First-principles data

We ran LAK on r2SCAN geometries on an In atom (neighbours O at 2.09, 2.14, 2.23, 2.28 and 2.29 Å; H at 2.02 Å; nearest metal Zn at 3.14 Å; 2.02 Å from the defect) at an O vacancy holding one H (charge +1; as H on metal; the missing O was bonded to 3 In and 1 Ga; nearest metals In at 2.2 Å, In at 2.2 Å, In at 2.3 Å, Ga at 2.4 Å and In at 3.1 Å) in amorphous InGaZnO_x (In/Ga/Zn molar ratio 4/1/1) (remark: such values missed their lab check, which had only other elements; a learned potential made the glass) and found that its quadrupole coupling constant C_Q of ¹¹⁵In is 209 MHz and its EFG asymmetry parameter η is 0.29.
When an O atom (bonded to 2 In and 2 Zn; 3.41 Å from the defect) at an O vacancy (charge +2; the missing O was bonded to 4 In; nearest metals In at 2.2 Å, In at 2.5 Å, In at 2.6 Å, In at 2.6 Å and Zn at 2.9 Å) in non-crystalline In-Zn oxide of metal composition In:Zn = 1:3 is calculated with r²SCAN (remark: such values missed their lab check; a learned potential made the glass), the ¹⁷O quadrupole coupling C_Q (eQV_zz/h) is -3.02 MHz and the EFG asymmetry parameter η is 0.49.
When the reaction MoO2(acac)2* + O* → MoO2(CH3C(O)CC(CH3)O)(acac)* + OH* on Mo(110) (acac: acetylacetonate) is calculated with rev-vdW-DF2, the d(C–H) at the transition state for the bond being cleaved is 1.60 Å, the length of the forming H-O bond in the transition state is 1.20 Å, the ν_imag of the transition state (magnitude, slab frozen) is 1361 cm^-1, the q_ads(TS), net Bader charge is -3.52 e and the zero-point energy contribution to the forward activation barrier is -0.14 eV.
We ran HSE06 ΔSCF on r2SCAN+rVV10 geometries on a surface Zr atom (bonded to 6 O, and to Br of the adsorbate; 1.3 Å below the adsorbate-free surface's top heavy atom) beside reacted HBr (split into Br (on Zr) and H (on O)) on bare monoclinic-phase ZrO2 (-111) substrate (adsorbed at a surface density of 0.75 × 10¹⁴ per cm²) (remark: its lab check passed, but had no case like this; other products may be lower; less sure for a transition metal in a compound) and found that its binding energy offset of the zirconium 3d5/2 photoemission peak from the substrate's own peak is 0.02 eV.
When a Cl atom (in Cl4Ta; bonded to Ta; accepting an H bond from O) of the adsorbed product of the step O-H* + TaCl5 → O-TaCl4* + HCl on (001)-oriented monoclinic HfO2 after surface hydroxylation (7.6 × 10¹⁴ OH/cm² in bridging sites) (adsorbed at a surface density of 0.95 × 10¹⁴ per cm²) is calculated with HSE06 ΔSCF on r2SCAN+rVV10 geometries (remark: not checked against measurements; the product may have lower forms), the Cl 2p3/2 XPS chemical shift from gas-phase TaCl5 (reference averaged over its chemically distinct Cl atoms bonded to Ta) is -2.73 eV.
We ran harmonic transition-state theory on r2SCAN+rVV10//rev-vdW-DF2 on the reaction Ru(PhEt)(chd)* + O* → Ru(chd)* + cyclo[C(CH2CH3)CH(O)CHCHCHCH]* on Ru(10-15) (PhEt: ethylbenzene, chd: 1,3-cyclohexadiene) (remark: the same calculation in rev-vdW-DF2 missed its lab check on barriers; the saddle is only one stage's, and another may be higher; the barrier may be far too high, as the path may not begin at the reactant's lowest pose; the path may not begin at the reactant's pose; DFT didn't follow the whole path) and found that its log10(k_rev/s⁻¹) at 300 °C, per site at unit coverages is -4.7.
When the gas-phase reaction SnH2(CO) → SnH2 + CO is calculated with a collision-limit estimate on ωB97M-V//PBE0-D3(BJ) (remark: not checked against measurements), the log₁₀ of the upper-bound high-pressure-limit rate coefficient in s⁻¹ at 200 °C is 12.0, the log₁₀ of the upper-bound high-pressure-limit rate coefficient in s⁻¹ at 300 °C is 12.7 and the log₁₀ of the upper-bound high-pressure-limit rate coefficient in s⁻¹ at 400 °C is 13.1.
We ran transition-state theory on HSE06-D3(BJ)//r2SCAN+rVV10 on the etch step (*O)2SiF(OH) + HF(g) + NH3(g) → (*O)2SiF2 + H2O(g) + NH3(g) (HF replacing OH, with NH3 as the proton's relay) on hydroxylated α-quartz SiO2(0001) (9.7 geminal silanols/nm²) (periodic slab with a lateral area of 1.44 nm²) (remark: r2SCAN+rVV10 missed its lab check on barriers; a higher saddle may lie on the way; a lower adsorbed state, with the proton already passed, may exist; a proton is already shared or passed in the adsorbed state; the products lie above the transition state; the saddle covers only a later part of the step; the saddle may be that of another motion) and found that its log10 of the rate constant in s⁻¹ for reaction from the adsorbed state at 25 °C is 2.6, its log10 of the rate constant in s⁻¹ for reaction from the adsorbed state at 250 °C is 7.6 and its log10 of the rate constant in s⁻¹ for reaction from the adsorbed state at 600 °C is 10.3.
We ran scalar-relativistic ωB97M-V on a neutral C atom interacting with a neutral Ag atom in vacuum (lowest electronic state found, relative to the separated-atom limit) (remark: not checked against measurements) and found that its interaction energy at a separation of 1.6 Å is 0.171 eV and its interaction energy at a separation of 1.8 Å is -1.280 eV.
When the reaction Ti(N(CH3)2)Cl2* → TiCl2* + N(CH3)2* on Si-terminated C54-TiSi2(111) is calculated with harmonic transition-state theory on rev-vdW-DF2 (remark: this method missed its lab check on barriers), the log10 of the forward rate constant in s⁻¹ at 200 °C is 8.7, the log10 of the forward rate constant in s⁻¹ at 300 °C is 9.3, the log10 of the forward rate constant in s⁻¹ at 400 °C is 9.8 and the log10(k_rev/s⁻¹) at 300 °C, per site at unit coverages is 10.1.
We ran B3LYP-D4/C-PCM on TS2 (Si–N hydrolysis assisted by NH3, Si nitride model cluster Si(NHSiH3)3-NH2, aqueous phase) (3 further explicit waters, etchant at 1 mol/L, associative path; at this point: H transfer) and found that its Si(central)–N(leaving) bond length is 1.822 Å and its magnitude of the imaginary frequency ν‡ is 1094 cm^-1.
We ran HSE06 ΔSCF on r2SCAN+rVV10 geometries on an O atom (in CH4O2S, which has no bond to the surface; bonded to S) of reacted MeSO3H (split into CH4O2S (with no bond to the surface) and O (on Si)) on Si(100)-(2×1), with one OH and one H on each dimer, and every OH on the same side of the row (coverage 0.85 per nm²) (remark: not checked against measurements; other products may be lower) and found that its O 1s binding energy shift relative to O bonded to S in gas-phase methanesulfonic acid is -3.16 eV.
When the reaction InMe3 → InMe2* + Me* (InMe3 = trimethylindium) on a-Al2O3 with an OH site density of 7.2 sites/nm² (lateral cell area: 1.11 nm²) is calculated with ωB97M-V//r2SCAN+rVV10 (remark: not checked against measurements; one patch of a glass that a learned potential made; the slab has a lower form), the adsorbed-product state energy with respect to the isolated reactants (with annealing of the surface) is -1.54 eV.
We ran r2SCAN + T-matrix and Boltzmann transport on a vacancy on the C sublattice of 3C-SiC (+2 charge state, 1 × 10²⁰ defects per cm³, excluding phonon scattering by free carriers) (remark: this method missed its lab check on dopants that give free carriers; the defect's scattering is probably a little low; may not be converged in the phonon mesh; a lower structure may have been missed; this charge state may not be the stable one) and found that its lattice contribution to the thermal conductivity at 200 K is 342 W m-1 K-1, its lattice contribution to the thermal conductivity at 400 K is 180 W m-1 K-1 and its lattice contribution to the thermal conductivity at 600 K is 128 W m-1 K-1.
When the band of the rock of CH3 bonded to Si (mixed with the antisymmetric Si-C stretch of CH3 bonded to Si; the 3rd highest in wavenumber of 3 such; 3 modes per cell) at the reacting site after the step Ge-H* + SiMe3(NMe2) → Ge-SiMe3* + HNMe2 on Ge(100)-(2×1), with one H on each dimer atom (1.3 nm² cell) is calculated with GGA-PBEsol (remark: not checked against measurements; the product may have lower forms; rough, from few k-points), the in-plane IR intensity per cell (x + y) is 28 km/mol.
When an In atom (bonded to 5 O at 2.09 to 2.23 Å) in amorphous InGaZnO_x (In/Ga/Zn molar ratio 2/1/1) (quenched structure 7, no defects) is calculated with r²SCAN (remark: such values missed their lab check, which had only other elements; a learned potential made the glass), the quadrupole coupling constant C_Q of ¹¹⁵In is 179 MHz and the EFG asymmetry parameter η is 0.63.
When dissociative electron attachment to gas-phase Si(CF3)3 producing Si(CF3)2⁻ and CF3 is calculated with r2SCAN-D4//ωB97X-D3(BJ) (remark: not checked against measurements), the thermochemical reaction threshold ΔE(0 K) is -0.12 eV.
We ran scalar-relativistic r2SCAN on a neutral Cl atom interacting with a neutral Ge atom in vacuum (lowest electronic state found, positive when Ge carries the partial positive charge) and found that its dipole moment at R = 0.5 Å is -3.45 D, its dipole moment at R = 0.6 Å is -0.58 D, its dipole moment at R = 0.7 Å is -1.39 D, its dipole moment at R = 0.8 Å is -1.76 D, its dipole moment at R = 0.9 Å is -2.11 D and its dipole moment at R = 1 Å is -2.45 D.
We ran ωB97M-V//ωB97X-D3(BJ) on the SiH(NH2)2⁺ + NH2 + 2e⁻ channel in electron ionization of gas-phase SiH(NH2)3 (remark: not checked against measurements) and found that its thermochemical reaction threshold ΔE(0 K) is 10.52 eV.
When the gas-phase dissociation SbEt2⁻ → SbEt⁻ + C2H5 is calculated with ωB97M-V//ωB97X-D3(BJ) (remark: not checked against measurements), the energy change on dissociation at 0 K is 2.05 eV.
We ran TASK on amorphous In-Ga-Zn oxide (In:Ga:Zn = 2:3:1) (remark: a learned potential made the glass; this method's gaps are too narrow, to judge by measurements; larger cells give narrower gaps) and found that its calculated E_g (incl. band tails) is 2.56 eV.
We ran HISS on H at an interstitial site in amorphous Ga-Zn oxide (Ga:Zn = 1:2 at. ratio) (averaged over sites) (remark: a learned potential made the glass; not checked against measurements) and found that its (+1/-1) transition level below the conduction band minimum (only hydride configurations counted for charge -1) is -0.11 eV.
When the Al adatom on Al-terminated Cmmm Al2Ti(001) (unreconstructed face with the lowest-energy terminating layer, indexed with a < b) is calculated with r2SCAN + transition-state theory with r2SCAN vibrations (remark: this method missed its lab check on pure metals' adatoms; this ideal face wouldn't be stable in equilibrium), the log10 of the single-defect diffusivity in the [100] direction in cm² s⁻¹ at 300 °C is -7.7.
When the gas-phase dissociative ionization e⁻ + Me2S → CH3SCH2⁺ + H + 2 e⁻ (parent molecule: dimethyl sulfide) is calculated with CCSD(T)//ωB97X-D3(BJ) (remark: not checked against measurements), the thermochemical reaction threshold ΔE(0 K) is 10.93 eV.
We ran r2SCAN+rVV10 on a slab model of the orthorhombic Pca21 Hf0.5Zr0.5O2 (111) surface (free-standing, 5 cation layers) (P ∥ c, alternating Hf/Zr planes, 4 O_ads (peroxo) per face per 45 Å²) (remark: not checked against measurements) and found that its interlayer relaxation between cation layers 1 and 2 relative to the bulk (numbered from the positive polar surface) is 3.6 %, its interlayer relaxation between cation layers 2 and 3 relative to the bulk (numbered from the positive polar surface) is 0.4 %, its interlayer relaxation between cation layers 3 and 4 relative to the bulk (numbered from the positive polar surface) is 0.6 % and its interlayer relaxation between cation layers 4 and 5 relative to the bulk (numbered from the positive polar surface) is 4.0 %.
When a single H trapped at an O vacancy in amorphous In–Zn–O with an In:Zn cation ratio of 1:1 (averaged over sites) is calculated with DD-PBE0 + transition-state theory with r2SCAN prefactors (remark: a learned potential made the glass; not checked against measurements; in r2SCAN it would probably ionise first at some sites), the log10 rate constant (s⁻¹) at 100 °C for transfer of H from metal to oxygen forming OH, lowest-barrier path, charge state +1 is -2.6, the log10 rate constant (s⁻¹) at 250 °C for transfer of H from metal to oxygen forming OH, lowest-barrier path, charge state +1 is 1.9 and the log10 rate constant (s⁻¹) at 400 °C for transfer of H from metal to oxygen forming OH, lowest-barrier path, charge state +1 is 4.4.
When an O atom (bonded to 3 Al at 1.74 to 1.84 Å; 4.3 Å into the amorphous Al2O3 from the electrode's outer plane) in a stack of amorphous Al2O3 between TaN(001) electrodes with 4.8 more O per nm² is calculated with LAK ΔSCF on r2SCAN geometries (remark: atoms' shifts narrowly missed their lab check; one small model of the interface; the stack has a lower, rebuilt form; the oxide's binding energies are probably too high), the Fermi-level-referenced O 1s binding energy (calibrated with one measured line) is 531.47 eV.
When the gas-phase dissociation HfCpH3 → HfH3 + Cp is calculated with CCSD(T)//ωB97X-D3(BJ) (remark: not checked against measurements), the 0 K bond dissociation energy is 5.02 eV.
We ran transition-state theory on r2SCAN+rVV10 on the reaction Si-N + H2 → Si-H + H-N of one molecule with one Si-N bond in amorphous hydrogenated silicon nitride (SiN:H) with 20 atomic percent hydrogen (simulation cell Si44N62H26) (bond selected as typical, Si–N distance 1.8 Å, first shell of 4 N for the attacked Si and 3 Si for the leaving N, Si–N–Si angles involving the bond 113°, 140°) (remark: not checked against measurements; the glass is a bond-switching model; no tunnelling or back reaction) and found that its log10 of the pre-exponential factor in s⁻¹ at 25 °C, including the zero-point contribution is 11.8, its log10 of the reaction rate constant k in s⁻¹ at 400 °C, starting from the molecular precursor state beside the bond is -6.3, its log₁₀ of the pseudo-first-order rate constant per bond in s⁻¹, in equilibrium with gas at 1 bar and 400 °C is -12.7, its log10 of the pre-exponential factor in s⁻¹ at 400 °C, including the zero-point contribution is 11.8, its log10 of the reaction rate constant k in s⁻¹ at 900 °C, starting from the molecular precursor state beside the bond is 1.2 and its log₁₀ of the pseudo-first-order rate constant per bond in s⁻¹, in equilibrium with gas at 1 bar and 900 °C is -4.6.
When P trapped at a vacancy of Al in TiAl (P4/mmm) is calculated with r²SCAN (remark: not checked against measurements; run without spin, though r2SCAN would give the crystal moments), the common logarithm of the vacancy content per matrix atom that puts half of the P in P–vacancy complexes at 100 °C is -62.3, the common logarithm of the vacancy content per matrix atom that puts half of the P in P–vacancy complexes at 400 °C is -35.2 and the common logarithm of the vacancy content per matrix atom that puts half of the P in P–vacancy complexes at 800 °C is -22.6.
We ran ωB97M-V//ωB97X-D3(BJ) on the gas-phase dissociation HiPr-fmd⁺ → (CH3)2CHNHCHNC(CH3)2⁺ + H (parent molecule: N,N'-diisopropylformamidine) (remark: not checked against measurements) and found that its energy change on dissociation at 0 K is 0.93 eV.
We ran binary-encounter-Bethe (BEB) theory on Hartree-Fock orbitals with an ωB97M-V threshold on gaseous InH(OH2) (name: aquahydridoindium) (remark: not checked against measurements) and found that its total ionisation cross section σ_ion for 8 eV electrons is 0.114 Å², its total ionisation cross section σ_ion for 10 eV electrons is 0.865 Å², its total ionisation cross section σ_ion for 12 eV electrons is 1.51 Å², its total ionisation cross section σ_ion for 15 eV electrons is 2.55 Å², its total ionisation cross section σ_ion for 20 eV electrons is 3.97 Å² and its total ionisation cross section σ_ion for 30 eV electrons is 5.74 Å².